Computed values

N2 adsorbed on bare α-quartz SiO2(0001) with siloxane-bridge termination, non-dissociative adsorption, θ = 0.70 nm⁻²
functional: r2SCAN+rVV10
remark: not checked against measurements
adsorption energy (negative if bound): -0.11 eV

CHF3 adsorbed at the bare (0001) face of α-Al2O3, non-dissociative adsorption, θ = 0.73 nm⁻²
functional: rev-vdW-DF2//r2SCAN+rVV10
remark: not checked against measurements
adsorption energy (negative if bound): -0.69 eV

SiPh(OMe)3 adsorbed on Si(100)-(2×1), with one H on each dimer atom, coverage 0.42 per nm², intact
functional: HSE06-D3//r2SCAN+rVV10
remark: not checked against measurements
adsorption energy (negative if bound): -0.68 eV